Calculations on C2GeNTa4 (P-6m2) with DFT-r2SCAN yield an absorption cross section per particle volume (C_abs/V) for a small sphere immersed in water, 400 to 700 nm of 15 μm²/μm³ and an absorption cross section per particle volume (C_abs/V) for a small sphere immersed in water, 700 to 1350 nm of 5.2 μm²/μm³.
With DFT-r2SCAN, we obtain for Ga2Hf2Ir (P4/mnc) an absorption cross section per particle volume (C_abs/V) for a small sphere immersed in water, 400 to 700 nm of 11 μm²/μm³ and an absorption cross section per particle volume (C_abs/V) for a small sphere immersed in water, 700 to 1350 nm of 3.3 μm²/μm³.